According to r²SCAN+rVV10+SOC, In_Al in Co₂AlSi₂ (space group P3̄m1, #164) (1 in 9) has a density of states within about 0.4 eV of the Fermi level of 0.324 states/eV per atom. According to optB88-vdW, the (010) surface of In3Al2N3P2 (space group Cm) (3.6 Å film) has a calculated smallest direct gap of 2.203 eV.